compound & system & theory & remark & +1/0 transition energy with respect to the valence-band top of monoclinic HfO₂ [eV] & 0/-1 transition energy with respect to the valence-band top of monoclinic HfO₂ [eV] \\
\hline
O vacancy plus F close to the interface between monoclinic-phase HfO₂(001) and amorphous SiO₂ & in the amorphous SiO₂, 6.2 Å away from interface 1 & TASK & one site in one model; a metastable level in HSE06; the same calculation in HSE06 missed its lab check & 4.18 & 4.32 \\